Crystal & Symmetry & Case & Method & Energy relative to the P3 order [meV/atom] \\
\hline
GeSi3O8 & P312 & ordering with P312 symmetry, 38% of pairs unlike & rigid-ion Morse (force field) & -0.892 \\